GaN(10-10) with one NH2 on each surface Ga atom and one H on each surface N atom, reacted CO (turned into CH2NO (with NH2 from the slab, on Ga)), θ = 1.01 nm⁻²
functional: r²SCAN on r²SCAN+rVV10 geometries
remark: other products may be lower
shift of the vacuum level by the adsorbate (relative to the adsorbate-free surface): 0.21 eV

amorphous HfO2 with 6.7 OH per nm², reacted Hf(NEtMe)4 (turned into C12H33HfN4 (with H from the slab, on O)), coverage 0.42 per nm²
functional: r²SCAN on r²SCAN+rVV10 geometries
remark: one small patch, and a learned potential made the glass; other products may be lower
shift of the vacuum level by the adsorbate (relative to the adsorbate-free surface): 0.12 eV

chlorinated rutile TiO2(110), with 2.6 terminal Cl and 2.6 bridging Cl per nm², intact adsorbed HCOOH, θ = 0.87 nm⁻²
functional: r²SCAN on r²SCAN+rVV10 geometries
shift of the vacuum level by the adsorbate (relative to the adsorbate-free surface): -0.45 eV

pristine (0001) facet of β-phase Si3N4, intact adsorbed Pt(MeCp)Me3, θ = 0.67 nm⁻²
functional: r²SCAN on r²SCAN+rVV10 geometries
remark: the surface is metastable, as it has a lower form; partly dissociated, with a bond stretched by over 18%; at best metastable, as a reacted form is lower
shift of the vacuum level by the adsorbate (relative to the adsorbate-free surface): -1.25 eV

α-cristobalite SiO2(101) surface with 4.9 single silanol groups per nm², intact adsorbed Ga2Cl6, θ = 0.61 nm⁻²
functional: r²SCAN on r²SCAN+rVV10 geometries
remark: partly dissociated, with a bond stretched by over 18%
shift of the vacuum level by the adsorbate (relative to the adsorbate-free surface): 0.46 eV